{"compound": "Cu substituting for Ni at the Σ9 (221)[1-10] symmetric tilt grain boundary in CsCl-type NiAl", "system": "A = 0.74 nm² per solute", "method": "DFT-r2SCAN", "remark": "not checked against measurements; the cut leaves faces that lie above the crystal's plain ones", "effect of solute on work of separation, per solute atom, Rice-Wang (positive = cohesion-enhancing, negative = embrittling), ground-state solute site on either fracture surface [eV]": -0.39, "ΔW_sep (solute at its lowest-energy fracture-surface site) [J m-2]": -0.08, "fracture-surface segregation energy, lowest over the sites of both surfaces, relative to substitutional solute in bulk NiAl (negative = attractive) [eV]": -0.74}
{"compound": "substitutional Sn on Al sites at the (101)[010] symmetric tilt grain boundary of θ-phase CuAl2", "system": "A = 0.92 nm² per solute", "method": "DFT-PBEsol", "remark": "not checked against measurements; a lower structure of the clean boundary exists", "Rice-Wang ΔW_sep per solute, no solute migration to a better surface site after cleavage (< 0 embrittling) [eV]": -0.43}
{"compound": "As_Si at the (114)[1-10] symmetric tilt grain boundary in C11b MoSi2", "system": "A = 0.81 nm² per solute", "method": "DFT-r2SCAN", "remark": "not checked against measurements; the host has moments that may be an artifact; the fracture surfaces are metastable", "effect of solute on work of separation, per solute atom, Rice-Wang (positive = cohesion-enhancing, negative = embrittling), ground-state solute site on either fracture surface [eV]": -1.35, "ΔW_sep (solute at its lowest-energy fracture-surface site) [J m-2]": -0.27, "fracture-surface segregation energy, lowest over the sites of both surfaces, relative to substitutional solute in bulk MoSi2 (negative = attractive) [eV]": -1.92}
{"compound": "Mg-doped Σ3 (111)[1-10] symmetric tilt grain boundary in bcc Mo", "system": "A = 0.69 nm² per solute", "method": "DFT-r2SCAN", "remark": "only its sign was checked against measurements", "effect of solute on work of separation, per solute atom, Rice-Wang (positive = cohesion-enhancing, negative = embrittling), ground-state solute site on either fracture surface [eV]": -1.14, "ΔW_sep (solute at its lowest-energy fracture-surface site) [J m-2]": -0.27}